First-principles data

formula, symmetry, case, theory, result
ordered W0.5Mo0.5, P2_1/m, "(001) surface, slab thickness = 10.3 Å", PBEsol, average nearest-neighbor distance 2.585 Å; slab thickness between the outermost nuclei 8.597 Å; shortest interatomic contact 2.499 Å
GaInAl4Te3Se3, -, sheet, r2SCAN, average nearest-neighbor distance 2.513 Å; vertical height h between the lowest and highest atoms 5.273 Å; lattice parameter a 6.851 Å; lattice parameter b 6.859 Å; mean In–neighbor distance (4 nearest neighbors) 2.745 Å; mean Al–neighbor distance (4 nearest neighbors) 2.560 Å